Compound & System & Functional & Remark & Ru 3d5/2 core-level binding energy relative to E$_{F}$ (calibrated against one experimental peak) [eV] & Ru 3d5/2 chemical shift referenced to the substrate's own Ru 3d5/2 line [eV] \\
\hline
Ru(0001)-(1×1)-H with H in all fcc hollows & surface Ru atom (bonded to 2 H and 9 Ru, and to O of the adsorbate; level with the adsorbate-free surface's top heavy atom) beside reacted AlMe2(OiPr) (split into C4H10AlO (on Ru) and CH4 (with H from the slab, with no bond to the surface)), adsorbed at an areal density of 0.99/nm² & RPBE ΔSCF on r2SCAN+rVV10 geometries & its lab check passed, but had no case like this; other products may be lower & 279.97 & -0.02 \\